r2SCAN+rVV10 predicts that Mo3WS6Te2 [P3m1, no. 156] (+1.2% (0001) biaxial strain) (remark: without LO-TO splitting) has a top zone-centre optical mode of 452 1/cm. r²SCAN predicts that AgKB2O4 [Cm, no. 8] has a low-frequency dielectric constant of 5.8.